SnNiTh (F-43m) was studied in r²SCAN+rVV10, where its bulk modulus B equals 109 GPa.
Within r²SCAN+rVV10, Zn2CdMg2Se5 (118) (I-4m2) is found to have an E_surf of 0.63 J m-2.